First-principles data

1. monoclinic HfO2 (P21/c), silicon–tungsten defect pair (Si_{Hf}–W_{Hf}), charge -1, spin 1/2, about C1 symmetry, nucleus: O with 2 Hf at 2.03 to 2.09 Å and 1 W at 2.09 Å, 2.09 Å from the atom with the most spin: DD-PBE0 on HSE06 geometries (remark: may be spin-contaminated) ¹⁷O isotropic hyperfine coupling constant 4.43 MHz, anisotropic part b of the ¹⁷O hyperfine interaction (A∥ = a_iso + 2b) -5.27 MHz, ¹⁷O nuclear quadrupole coupling e²Qq/h -2.36 MHz, Voronoi atomic spin population ρ 0.079 electrons
2. Mg_Sc in ScSi(010) (Sc termination, depth 4.8 Å), axes c < a < b: rev-vdW-DF2 (remark: run without spin, though it may be magnetic) height of Mg relative to the top atomic plane of the clean surface -4.75 angstrom, Mg off-centering distance 0.07 angstrom, Mg–Si nearest-neighbour distance 2.73 angstrom, Bader net atomic charge Q(Mg) 1.50 e, maximum host-atom displacement Δr_max 0.06 angstrom
3. a-InGaZnO4, O atom (bonded to 1 In, 1 Ga and 2 Zn; 2.65 Å from the defect) at an O vacancy with one H 4.2 Å away (charge -1; as H on metal; the missing O was bonded to 2 In, 1 Ga and 1 Zn; the metals nearest to the vacant site are In at 1.6 Å, In at 2.0 Å, Zn at 2.2 Å, Ga at 3.3 Å and Ga at 3.4 Å): LAK on r²SCAN geometries (remark: such values missed their lab check; a learned potential made the glass; metals trap two of the electrons, and in HSE06 such forms are almost never as stable as charge +1; the sign means little, as η is near 1) oxygen-17 quadrupolar coupling C_Q 3.43 MHz
4. amorphous InGaZnO_x (In/Ga/Zn molar ratio 2/3/1), O atom (neighbours Ga at 1.83 Å (which has 4 O), Ga at 1.85 Å (4 O), In at 2.19 Å (6 O)), defect-free, quenched sample 1, 1 eV broadening, energy scale calibrated to ZnO's measured peak: r²SCAN with a full core hole (remark: such values missed their lab check; a learned potential made the glass) photon energy at which the O K-edge absorption cross section first reaches 0.25 Mb 532.61 eV, center of gravity of the O K-edge absorption from 528 to 548 eV 538.54 eV, energy position E_max of the only O K-edge XAS maximum 536.0 eV